DFT results

DFT-PBE gives monoclinic InGa2N3 (indium gallium nitride) [Cm] a distance from nitrogen to the closest atom in its first coordination shell of 1.948 Å and a distance from nitrogen to the furthest atom in its first coordination sphere of 2.201 Å. DFT-PBEsol predicts that monoclinic ordered In0.5Ga0.5N [Cm] has a distance from nitrogen to the closest atom in its first coordination shell of 1.917 Å and a distance from nitrogen to the furthest atom in its first coordination sphere of 2.175 Å. DFT (LDA) gives monoclinic Hf3Zr3C2N2 [Pm] a distance from nitrogen to the closest atom in its first coordination shell of 2.197 Å and a distance from nitrogen to the furthest atom in its first coordination sphere of 2.302 Å. DFT-PBE predicts that monoclinic GeSi2N4 [Pm] has a distance from nitrogen to the closest atom in its first coordination shell of 1.727 Å and a distance from nitrogen to the furthest atom in its first coordination sphere of 1.849 Å. DFT-r2SCAN gives monoclinic HfTi6N7 (hafnium titanium nitride) [C2/m] a distance from nitrogen to the closest atom in its first coordination shell of 2.072 Å and a distance from nitrogen to the furthest atom in its first coordination sphere of 2.212 Å. DFT-r2SCAN predicts that monoclinic Sc3InAlN5 (scandium indium aluminum nitride) [Cm] has a distance from nitrogen to the closest atom in its first coordination shell of 2.102 Å and a distance from nitrogen to the furthest atom in its first coordination sphere of 2.366 Å. DFT-PBEsol predicts that monoclinic ScBN2 [Cm] has a distance from nitrogen to the closest atom in its first coordination shell of 1.416 Å and a distance from nitrogen to the furthest atom in its first coordination sphere of 2.295 Å. DFT-PBE gives monoclinic Hf2ZrTiN4 (hafnium zirconium titanium nitride) [P2/m] a distance from nitrogen to the closest atom in its first coordination shell of 2.221 Å and a distance from nitrogen to the furthest atom in its first coordination sphere of 2.275 Å.